rutile-type silica(001) slab, film thickness 6.7 Å | HSE06@PBE | CBM depth below vacuum 4.1 eV; vs experiment: SiO2 (amorphous): electron affinity = 0.9 eV (298 K)
BiSbSe2Te, 2D form | HSE06+D3(BJ) (remark: doubtful) | CBM depth below vacuum 4.3 eV
tetragonal ordered In0.5Al0.5Sb(110) slab (I-42d, no. 122), film thickness 9.0 Å | HSE06@PBE | CBM depth below vacuum 3.7 eV
rhombohedral PbCdTe2(11-20) slab (R-3m, no. 166), film thickness 8.8 Å | DFT-PBEsol | CBM depth below vacuum 4.3 eV
monoclinic ordered Hf0.75Zr0.25Se2 (C2/m, no. 12), 2D form, 1-layer-thick film | optB88-vdW | CBM depth below vacuum 5.2 eV
trigonal Sc2InGaO6(10-10) slab (P-3m1, no. 164), film thickness 11.7 Å | rSCAN | CBM depth below vacuum 3.2 eV
SnSSe (P3m1), sheet, 4 layers | PBE+D3 | CBM depth below vacuum 5.6 eV
BAlAsSb (R3m), (11-20) surface, 7.8 Å film | HSE03 | CBM depth below vacuum 4.2 eV
Mo3WP4Br4, 2D form | DFT-PBE (remark: doubtful) | CBM depth below vacuum 3.1 eV
hexagonal Na3Cl2Br(11-20) slab (P-6m2, no. 187), film thickness 8.0 Å | PBE+D3(BJ) | CBM depth below vacuum 2.4 eV
ScBiSb2Te6, 2D form | DFT-PBE (remark: doubtful) | CBM depth below vacuum 4.5 eV
rubidium bromide (RbBr), (001) slab, approximately 10 Å thick, with K on the outermost Rb sites | rSCAN | CBM depth below vacuum 1.5 eV
rhombohedral ordered InTe0.5Se0.5 (R3m, no. 160), 2D form, N = 2 layers | revPBE+D3 (remark: doubtful) | CBM depth below vacuum 3.9 eV
rhombohedral calcium nitride bromide (Ca2NBr) (R-3m, no. 166), (11-20) facet, film thickness 3.7 Å | PBE+D4 | CBM depth below vacuum 1.8 eV
SnSi2Ge3 (I-4m2), (100) surface, 8.2 Å film, hydrogen-capped | DFT-PBEsol | CBM depth below vacuum 3.6 eV
ordered W0.5Mo0.5S2, 2D form | DFT-PBEsol | CBM depth below vacuum 4.0 eV
AlGa2N3 (Fmm2), sheet, 1 layer | r2SCAN+rVV10 | CBM depth below vacuum 2.5 eV
MnNiCl4, 2D form | hybrid DFT (HSE06) | CBM depth below vacuum 4.0 eV
rhombohedral GaAlO3(11-20) slab (R3c, no. 161), film thickness 7.4 Å | DFT-PBE | CBM depth below vacuum 4.9 eV
Cd2MgZnCl8, 2D form | revPBE | CBM depth below vacuum 3.6 eV
GeSSe, 2D form | revPBE (remark: doubtful) | CBM depth below vacuum 5.8 eV
rhombohedral TiSSe (R3m, no. 160), 2D form, N = 3 layers | PBE+D3(BJ) (remark: doubtful: the smearing may have much effect on the result) | CBM depth below vacuum 6.0 eV
Ga2TeSe (P63mc), sheet, 1 layer | r2SCAN+D3(BJ) (remark: doubtful) | CBM depth below vacuum 3.6 eV
monoclinic ordered MoSe1.25S0.75 (Cm, no. 8), 2D form, N = 2 layers | DFT (LDA) (remark: doubtful) | CBM depth below vacuum 4.2 eV
InGaSe2 (P-3m1), sheet, 1 layer | PBE+D3(BJ) (remark: doubtful) | CBM depth below vacuum 4.4 eV
monoclinic Sn3SSe5 (Cm, no. 8), 2D form, 1-layer-thick film | DFT (LDA) (remark: doubtful) | CBM depth below vacuum 5.5 eV
In3P2Sb (P3m1), (11-20) surface, 6.6 Å film | DFT-PBE | CBM depth below vacuum 4.4 eV
2H-lead iodide, 2D form, N = 2 layers | HSE06@PBE | CBM depth below vacuum 3.6 eV
hexagonal cesium magnesium chloride(11-20) slab, film thickness 7.4 Å | DFT-PBE | CBM depth below vacuum 2.0 eV
antifluorite Mg2Sn (Fm-3m), (111) surface, 3.9 Å film | DFT-PBEsol | CBM depth below vacuum 3.4 eV
lithium nitride hydride (Li4NH), (001) slab, approximately 10 Å thick, with Ag on the outermost Li sites | PBE0@PBE | CBM depth below vacuum 3.2 eV
chalcopyrite CdGeAs2 (I-42d), (110) surface, 8.4 Å film | PW91 | CBM depth below vacuum 4.3 eV